Simulation summary

Ga7Pd2Ca3 (R-3m, #166) / r2SCAN / width of hyperbolic range 0.00 eV / mean interband ε2 from 800 to 2500 nm 47
Rh2Ca3H12 (P-3m1, #164) / r2SCAN / electron effective mass 0.81 m_e
InHf2P3O12 (R-3c, #167) / r2SCAN shifted to the HSE06 gap / refractive index at long wavelengths 1.75 / electronic permittivity 3.07 / refractive index at 589 nm 1.78 / birefringence at long wavelengths 0.027 / birefringence at 589 nm 0.025 / Abbe number 37
CeAcSbO2 (I4mm) / HSE06 / computed band gap 0.0 eV
CsVS2O8 (P-3, #147) / r2SCAN+U / shear modulus 23.1 GPa / Young's modulus 55.0 GPa / Poisson ratio 0.19 / density 3.40 g/cm³ / hydrostatic bulk modulus 28.7 GPa / universal anisotropy index 0.76
RhNiFe6 (Cmmm, #65) / r2SCAN / permittivity at 633 nm (ε1) -3.4 / permittivity at 633 nm (ε2) 21
MnCu2Cl6 (P21/c, #14) / r2SCAN+U / electron mass (along b) 1.6 m_e / electron mass (at 13° from [10−1]) 1.8 m_e / electron mass (at 25° from [101]) 4.0 m_e
Cu2ScSi2 (I4/mmm, #139) / r2SCAN / field gradient Vzz (Sc) 1.07 ×10²¹ V/m² / field gradient's asymmetry (Sc) 0.00 / quadrupole coupling size (Sc) 5.67 MHz / highest NQR line (Sc) 1.22 MHz / field gradient Vzz (Cu) -0.70 ×10²¹ V/m² / field gradient's asymmetry (Cu) 0.00